r2SCAN run on Sr6Mg7H26 (C2/m) (remark: has imaginary modes; without LO-TO splitting) finished: highest-frequency Γ mode without LO–TO splitting = 1511 cm-1